Simulation summary

[PBEsol] Al (aluminium), Mn_Al center (remark: this method missed its lab check): relaxation volume = -10.3 Å³, slope of the formation energy with tensile biaxial strain in the (111) plane = 59 meV/%, slope of the formation energy with tensile strain under uniaxial stress along [100] = 16 meV/%
[r2SCAN+rVV10] Ge(110) surface with each topmost Ge atom bonded to one H atom, etch step (*Ge)(*GeH)2GeH + H2O(g) + H2O(g) → (*Ge)(*GeH)2Ge(OH) + H2(g) + H2O(g) (H2O replacing H, with a second H2O as the proton's relay), cell area 1.36 nm² (remark: its k-points omit Γ, so the gap may be too wide): highest occupied level of the slab (before the step, relative to vacuum) = -4.97 eV, lowest unoccupied level of the slab (before the step, relative to vacuum) = -2.84 eV, highest occupied level of the slab (after the step, with any gaseous product gone, relative to vacuum) = -5.12 eV
[PBEsol on HSE06 geometries] InGaZnO4 (indium gallium zinc oxide) in P2/m, O_i center, Ga and Zn ordered in rows, charge -1, spin 1/2, about Cs symmetry, nucleus: O with 1 Ga at 1.82 Å, 1 O at 2.08 Å, 2 Zn at 2.15 to 2.17 Å and 1 In at 2.31 Å, 2.08 Å from the atom with the most spin (remark: this charge is never the stable one; the state is in doubt): isotropic ¹⁷O hyperfine coupling a = -73.4 MHz, axial ¹⁷O hyperfine coupling b (A∥ = a + 2b) = -69.1 MHz, quadrupole coupling eQVzz/h of ¹⁷O = -5.13 MHz, net spin on the atom (in its Voronoi cell) = 0.418 electrons
[DD-RSH-CAM] HfZrO4 in P-1, interstitial N, an ordered alloy (remark: the guest may have taken a host atom's site): distance from the N atom to its nearest neighbour, Zr (charge -3) = 2.08 Å
[HSE06 on r2SCAN geometries] amorphous In-Ga oxide (In:Ga = 1:2), Ga atom (bonded to 5 O at 1.91 to 1.96 Å), defect-free, quenched sample 2 (remark: such values missed their lab check; a learned potential made the glass): quadrupole coupling C_Q of ⁷¹Ga = 16.2 MHz
[rev-vdW-DF2 on r2SCAN+rVV10 geometries] amorphous SiBCN containing 8 atomic percent hydrogen (modeled as Si28B24N54C8H10), reaction Si-N + HF → Si-F + H-N of one molecule with one Si-N bond, avg. over 2 typical bond sites (remark: barely checked against measurements; the glass is a bond-switching model; this glass's gap and easiest reactions may be those of defects; probably about 0.2 eV too low, to judge by coupled cluster on molecules; many such bonds gave no path; the molecule may have easier ways to react; at some sites the attacked bond doesn't fully break): transition-state energy (relative to the free gas and the empty glass) = 0.87 eV, activation barrier (from the molecule's lowest state beside the bond) = 0.98 eV
[RPBE//rev-vdW-DF2] cleavage of one H atom from adsorbed CH3NH2 to form CH3NH* and H* on the Sc/Si termination of ScSi(010) (axes chosen so that c < a < b) (remark: not checked against measurements; the program warned about an electronic state): reaction energy (each species adsorbed separately) = -0.51 eV
[r2SCAN-D4//PBE0-D3(BJ)] gas-phase reaction SbCl3(NHMe2) → SbCl3 + HNMe2 (remark: not checked against measurements): bond dissociation enthalpy at 298 K = 59.6 kJ/mol
[a collision-limit estimate on r2SCAN-D4//PBE0-D3(BJ)] the gas-phase reaction AlMe2(SiH3) → AlMe(SiH3) + Me (remark: not checked against measurements): log10 of an upper bound on the high-pressure rate constant in s⁻¹ (200 °C) = -16.5, log10 of an upper bound on the high-pressure rate constant in s⁻¹ (300 °C) = -10.5, log10 of an upper bound on the high-pressure rate constant in s⁻¹ (400 °C) = -6.3
[transition-state theory on ωB97M-V//r2SCAN+rVV10] hydroxylated monoclinic ZrO2(-111), with 4.5 bridging OH per nm², carrying the product of Mo(CO)6 → Mo(CO)5* + CO, reaction Mo(CO)5* + H2 → Mo(CO)4(H2)* + CO, in-plane cell area 1.33 nm², pressure of the gas 10 Pa (remark: not checked against measurements; the ligand could probably leave far faster unaided): log10 of the net rate per site in s⁻¹, ignoring competing reactions (150 °C) = -5.5, log10 of the net rate per site in s⁻¹, ignoring competing reactions (250 °C) = -3.5, log10 of the net rate per site in s⁻¹, ignoring competing reactions (350 °C) = -2.1, log10 of the net rate per site in s⁻¹, ignoring competing reactions (450 °C) = -1.1
[r2SCAN-D4//ωB97X-D3(BJ)] gas-phase dissociative ionization e⁻ + RhCp(C2H4)(CO) → Rh(C2H4)(CO) + Cp⁺ + 2 e⁻ (remark: not checked against measurements): thermochemical threshold energy at 0 K = 11.78 eV
[rev-vdW-DF2] SiClN(CH3)2 adsorbed on Si-terminated NiSi2(111): shortest bond from adsorbate N to surface Si = 2.00 Å, shortest bond from adsorbate Si to surface Si = 2.40 Å, shortest bond from adsorbate Si to surface Ni = 2.45 Å, C-N bond length within the adsorbate = 1.49 Å, N-Si bond length within the adsorbate = 1.90 Å, Si-Cl bond length within the adsorbate = 2.12 Å
[r²SCAN] CoSi2 (cobalt disilicide) in Fm-3m, CaF2-type, uniaxial tensile stress along [111] superimposed on a fixed hydrostatic pressure of 8 GPa, other stresses relaxed, stress and strain measured from the pressurized state (remark: the structure may change to another form before the highest stress): stiffness of the softest long-wavelength acoustic wave (at 17.5% tensile strain) = 23.5 GPa, stiffness of the softest long-wavelength acoustic wave (at 22.5% tensile strain) = 24.8 GPa
[BEEF-vdW on rescaled rev-vdW-DF2 geometries] Ge substituting for one Al atom at a depth of 2.9 Å in Al-terminated NiAl(100) (remark: the same calculation in rev-vdW-DF2 missed its lab check on pure metals): segregation energy (from the like site 5.7 Å deep, negative if this site is favored) = 0.05 eV
[LAK on r2SCAN geometries] Ga-Zn-O in the amorphous phase (Ga:Zn at. ratio 2:1), Ga atom (bonded to 5 O at 1.87 to 2.02 Å), undefected host, quenched structure no. 2 (remark: such values missed their lab check; a learned potential made the glass): quadrupole coupling C_Q of ⁷¹Ga = -10.1 MHz
[ωB97X-D3(BJ)] metathesis reaction ScCl3 + BH3 → ScHCl2 + BH2Cl in the gas phase: Sc-Cl distance (reacting bond in the first reactant) = 2.27 Å, Sc-Cl Mayer bond order (reacting bond in the first reactant) = 1.09, Hirshfeld charge on the Sc in the first reactant = 0.70 e, B-H distance (reacting bond in the second reactant) = 1.20 Å, B-H Mayer bond order (reacting bond in the second reactant) = 0.98, Hirshfeld charge on the B in the second reactant = 0.18 e
[ωB97M-V/SMD//B3LYP-D4 with 12 explicit outer waters] uncharged aqueous species [Pb(C3H2O4)(H2O)3], seesaw, singlet, ligand bound by 1 carboxyl O; ligand, in any protonation state: malonate: total intrinsic atomic orbital charge on the outer waters = -0.07 e
[r²SCAN] amorphous oxide with a metal composition of In:Ga:Zn = 3:1:1, In atom (bonded to 6 O; 4.00 Å from the defect) at an O vacancy (charge 0; the missing O was bonded to 3 In and 1 Ga; nearest metals In at 2.1 Å, In at 2.1 Å, Ga at 2.2 Å, In at 2.4 Å and In at 2.6 Å) (remark: not checked against measurements; a learned potential made the glass; it may ionize in a larger cell; with the core hole its sign may differ): initial-state In 1s binding-energy shift (relative to its element's mean in the defect-free film) = 0.04 eV, initial-state In 1s binding-energy shift (relative to the same atom without the defect) = 0.28 eV
[r2SCAN molecular dynamics] monolayer of MoS2, one impact of a neutral 5 eV H atom, incident along the normal, on a line that passes 1.44 Å from S at the top and 1.89 Å from S at the top, slab at 0 K, depths below the host's highest atom, negative above it (remark: one trajectory, not a mean): depth of the projectile (at 0.3 fs) = -2.66 Å, depth of the projectile (at 2.3 fs) = -2.03 Å, depth of the projectile (at 4.3 fs) = -1.40 Å, depth of the projectile (at 6.3 fs) = -0.77 Å, depth of the projectile (at 8.3 fs) = -0.14 Å, depth of the projectile (at 10.5 fs) = 0.49 Å
[r²SCAN] amorphous In-Ga-Zn oxide (In:Ga:Zn = 10:1:1), O atom (bonded to 3 In and 1 Zn at 1.96 to 2.24 Å), defect-free, quenched sample 1 (remark: such values missed their lab check; a learned potential made the glass): quadrupole coupling C_Q of ¹⁷O = -1.69 MHz, field-gradient asymmetry η = 0.26
[HSE06 on r2SCAN+rVV10 geometries] scandium-doped Hf0.5Zr0.5O2 in the polar Pca2_1 phase, Sc on 6.25% of cation sites with compensating V_O on 1.56% of O sites, film orientation (001), biaxial strain 0%, one Hf15Zr15Sc2O63 SQS, switching path: uniform, via Pbcm, oxygen through the cation planes: theoretical band gap (at the transition state) = 4.93 eV
[LAK] N on O's site in a stack of amorphous HfO2 and amorphous SiO2 between TiN(001) electrodes with 1.7 more O per nm², 10.5 Å from the electrode's outer plane at interface 1 (with the amorphous HfO2) and 1.7 Å from the boundary between the oxides, in the amorphous HfO2, at a site bonded to 3 Hf, 8.6×10¹³ per cm² (remark: one site in one model; includes a wider rearrangement of the stack; not checked against measurements): formation energy at the electrode's Fermi level (against N2 molecules and O2 molecules) = 2.39 eV
[PBE0-D3(BJ)//ωB97X-D3(BJ) (ωB97X-V for some structures)] gas-phase abstraction Ni(tmeda)Cl2 + SiH3 → Ni(tmeda)Cl + SiH3Cl, tmeda: tetramethylethylenediamine (remark: the same calculation in ωB97M-V missed its lab check on activation energies; the saddle lies below the separated products): activation enthalpy at 298 K (from separated reactants, doublet path) = -97.3 kJ/mol
[TASK] Ga vacancy near the interface of Al2O3 on GaN(0001), 1.6 Å into GaN from interface 2, N-polarity (000-1) face of GaN touching Al2O3, 4 bonds to N (remark: one site in one model; the same calculation in HSE06 missed its lab check): effective correlation energy U (charge -1) = 0.60 eV